At the r2SCAN level, the In vacancy at the In-core 30° Shockley partial in indium phosphide in F4̄3m (Burgers vector 1/6⟨112⟩, line along ⟨110⟩, glide plane (111), core structure: glide set, with its core atoms paired along the line, one defect per 16.7 Å of line) (remark: a neighbour fills the vacancy at the core or in the bulk) shows a separation between the most favourable binding site and the centre of the dislocation core in charge state +1 of 0.8 Å and a ΔV/V (Voronoi) of its most favorable site in the clean core (q = +1) of 5.0 %.

At the r2SCAN level, carbon interstitial at the 90-degree C-core basal-plane Shockley partial in silicon carbide in P6₃mc (4H polytype, Burgers vector 1/3⟨1-100⟩, line along ⟨11-20⟩, glide plane (0001), core structure: glide set, with the single-period reconstruction, one defect per 12.3 Å of line) shows a separation between the most favourable binding site and the centre of the dislocation core in charge state 0 of 0.2 Å and a ΔV/V (Voronoi) of its most favorable site in the clean core (q = 0) of -3.7 %.